Simulation summary

At the PBEsol level, BaSr3Sn2O8 (Cm) shows a mean distance from Sr to its 8 nearest neighbours of 2.722 Å and a mean distance from Ba to its 8 nearest neighbours of 2.786 Å.